Calculated properties

InGaZnO4 quenched into the amorphous state at 270 K ps⁻¹, O atom (bonded to 1 Ga and 3 Zn; 3.59 Å from the defect) at an O vacancy holding two H (charge +2; as one H on metal and a hydroxyl; the missing O was bonded to 2 In, 1 Ga and 1 Zn; nearest metals Ga at 1.7 Å, Zn at 2.2 Å, In at 2.3 Å, In at 2.3 Å and In at 3.7 Å) by r2SCAN (remark: such values missed their lab check; a learned potential made the glass) -> C_Q(¹⁷O) -4.21 MHz, η (EFG) 0.37
monoclinic HfO2, complex of a Nb atom occupying a Hf lattice site and an O-site vacancy, O site surrounded by 3 Hf atoms averaging 2.08 Å away, m_tot(q = +3) = 0 μB, m_tot(q = +2) = 1 μB by r2SCAN (remark: the pair isn't bound at some charges; such values missed their lab check) -> ΔE_rel at q = +3, initial geometry q = +2 1.04 eV, electron–phonon coupling strength (Huang–Rhys factor) in charge state +3, from the geometry of charge state +2 28, energy of the effective phonon mode at charge +3, 1D configuration coordinate for the +3/+2 transition 31 meV, ΔE_rel at q = +2, initial geometry q = +3 1.05 eV, electron–phonon coupling strength (Huang–Rhys factor) in charge state +2, from the geometry of charge state +3 27, energy of the effective phonon mode at charge +2, 1D configuration coordinate for the +3/+2 transition 33 meV
gaseous Si(OMe)3(OPh) by PBE0-D3(BJ) -> minimum Si-O distance from the central atom to a ligand 1.621 Å, longest center-to-ligand Si-O distance 1.636 Å, intrinsic atomic orbital (IAO) charge of the central Si atom 1.83 e, QTAIM atomic charge q(Si) at the central atom 3.28 e
a-InGaO (In:Ga = 1:2), O atom (bonded to 1 In and 2 Ga; 3.27 Å from the defect) at an O vacancy (charge 0; the missing O was bonded to 4 In; nearest metals In at 1.9 Å, In at 2.1 Å, In at 2.2 Å, Ga at 3.3 Å and In at 3.6 Å) by LAK on r²SCAN geometries (remark: such values missed their lab check; a learned potential made the glass) -> C_Q(¹⁷O) 4.85 MHz
B interstitial at the Σ3 (111)[1-10] symmetric tilt grain boundary in CsCl-type RuAl, area per solute atom of 0.62 nm² by r2SCAN (remark: not checked against measurements) -> most negative segregation energy from an interstitial site in bulk RuAl (negative if segregation is favoured) -0.14 eV
a 5-layer stack of BN in Ab Ca Bc Ab Ba stacking, sites lettered from the bottom, anions in capitals by rev-vdW-DF2 (remark: not checked against measurements) -> atom-averaged electrostatic potential of layer 2 minus that of layer 1 (counting from the bottom) -108.1 mV, atom-averaged electrostatic potential of layer 3 minus that of layer 2 (counting from the bottom) -140.2 mV, atom-averaged electrostatic potential of layer 4 minus that of layer 3 (counting from the bottom) -139.8 mV, atom-averaged electrostatic potential of layer 5 minus that of layer 4 (counting from the bottom) -30.8 mV
gas-phase dissociative electron attachment e⁻ + RhCp → Rh⁻ + Cp by CCSD(T)//ωB97X-D3(BJ) (remark: not checked against measurements; an atom's spin-orbit lowering may be too small) -> minimum energy thermochemically required for the reaction at 0 K 2.17 eV
wurtzite GaN with 8.33% Mg and 8.33% Zr on the cation sublattice, (0001)-oriented film at -2% biaxial strain, single Ga40Mg4Zr4N48 special quasirandom structure by r2SCAN (remark: the same calculation in r2SCAN+rVV10 missed its lab check) -> ε∞ perpendicular to c 5.48, electronic contribution-only relative permittivity ε∞,33, 3 ∥ c 5.77
monoclinic HfO2(010) between Mo(110) electrodes with 5.6 more O per nm², O atom (bonded to 2 Hf at 2.18 to 2.22 Å and 2 Mo at 2.19 to 2.25 Å; 1.7 Å into the monoclinic HfO2(010) from the electrode's outer plane) in a stack by LAK ΔSCF on r²SCAN geometries (remark: atoms' shifts narrowly missed their lab check; one small model of the interface; the shift's zero is unsure by a few tenths of an eV) -> O 1s CLS vs. mean BE in m-HfO2(010) at 3–5.5 Å from the metal -0.50 eV
am-SiO2 with a surface concentration of 4.1 Si-CH3 moieties per nm², surface C atom (bonded to 3 H; 1.0 Å below the adsorbate-free surface's top heavy atom) beside reacted OH (bonded to the surface, from which CH3 came loose), 0.69 nm⁻² coverage by r²SCAN ΔSCF on r²SCAN+rVV10 geometries (remark: its lab check passed, but had no case like this; one small patch, and a learned potential made the glass; other products may be lower; less sure, as electrons probably drifted into a level that the hole pulls down; about the mean of a spin-split line) -> BE(C 1s) relative to E_vac of the surface prior to adsorption (single-line experimental calibration) 290.50 eV
a-InGaZnO (In:Ga:Zn = 1:3:2), In atom (neighbours O at 2.02, 2.08 and 2.11 Å; H at 1.82 Å; nearest metal Ga at 2.96 Å; 1.82 Å from the defect) at an O vacancy holding one H (charge +1; as H on metal; the missing O was bonded to 2 In, 1 Ga and 1 Zn; nearest metals In at 2.1 Å, In at 2.2 Å, Ga at 2.2 Å, Zn at 2.6 Å and Zn at 3.6 Å) by HSE06 ΔSCF on r²SCAN geometries (remark: not checked against measurements; a learned potential made the glass; without the cell's charged background, about 0.2 eV higher per unit of positive charge) -> ΔBE(In 3d) relative to the In mean in the defect-free film 0.49 eV
the reaction Ru(Me-amd)2(CO)2* + O* → Ru(Me-amd)2(CO)* + CO2* on Ru(10-15), Me-amd: N,N'-dimethylacetamidinate by optB88-vdW//rev-vdW-DF2 (remark: this method puts whole depositions too far uphill) -> ΔE of reaction with adsorbates at infinite separation -0.11 eV
gas-phase ligand exchange between SiHCl3 and Si2H6 to form SiH2Cl2 and SiH3SiH2Cl by ωB97M-V//ωB97X-D3(BJ) (remark: not checked against measurements) -> heat of reaction ΔH at 298 K 9.0 kJ mol⁻¹, molar Gibbs energy change on reaction at 100 °C and a pressure of 1 bar 1.6 kJ mol⁻¹, molar Gibbs energy change on reaction at 200 °C and a pressure of 1 bar -0.1 kJ mol⁻¹, molar Gibbs energy change on reaction at 300 °C and a pressure of 1 bar -1.8 kJ mol⁻¹, molar Gibbs energy change on reaction at 400 °C and a pressure of 1 bar -3.4 kJ mol⁻¹
RhSi (P2_13), Rh on Si's site paired with one Si vacancy by RPBE (remark: the same calculation in r2SCAN missed its lab check on diffusion in compounds) -> diffusion barrier 0.88 eV, activation energy for diffusion (formation + migration), stoichiometric crystal at 300 °C 3.61 eV
zinc-blende GaSb (F-43m), O at an interstitial site, lowest-energy structure on the migration pathway by r2SCAN (remark: not checked against measurements) -> lowest principal elastic dipole moment at charge 0 (positive sign: defect expands the lattice) 2.2 eV, second-largest principal component of the elastic dipole tensor for charge state 0 (positive if the defect expands the lattice) 2.4 eV, highest principal component of the elastic dipole tensor, P_max (charge state 0, positive for expansion of the host) 9.9 eV
clean Ge(001)-2×1, with its top layer of Si, reaction Si2H6(g) → Si2H5* + H* (dissociative adsorption) at the two atoms of one dimer (bare Si and bare Si), 2.56 nm² cell by r²SCAN+rVV10 -> d(Si–Si) at the TS (bond formed) 2.94 Å, d(H–Si) at the TS (bond formed) 1.62 Å, TS bond length of the Si–H bond that is cleaved 1.69 Å, lower limit of the transition-state imaginary frequency 129 cm⁻¹